Calculated properties

Formula, Functional, Remark, Jump rate per path along the easiest diffusion direction at 25 °C [s⁻¹], Jump rate per path along the easiest diffusion direction at 100 °C [s⁻¹], Jump rate per path along the easiest diffusion direction at 250 °C [s⁻¹], Jump rate per path along the easiest diffusion direction at 400 °C [s⁻¹]
lone Cu adatom on an Sb-doped Cu(111) surface (1/4 of top-layer sites substituted), transition-state theory on PBEsol with r2SCAN+rVV10's prefactor, not checked against measurements; the added element's arrangement is assumed, 1.2e+07, 1.4e+08, 2.1e+09, 9.7e+09
a single Mo adatom on Ru(0001) with Al in a quarter of its top layer, transition-state theory on r2SCAN+rVV10 with PBEsol's prefactor, not checked against measurements; the program warned about an electronic state; the slab's magnetism may be an artefact; the added element's arrangement is assumed, 5.1e-12, 3.2e-07, 0.091, 96